First-principles data

Compound  Space group  System  Method  Mean outward displacement of first-shell atoms from the defect site [Å]  Displacement d_max of the most displaced host atom [Å]
Ti2Co3Al  P4/mmm  neutral Al-on-Ti antisite, 24-atom cell  r2SCAN meta-GGA  0.003  0.031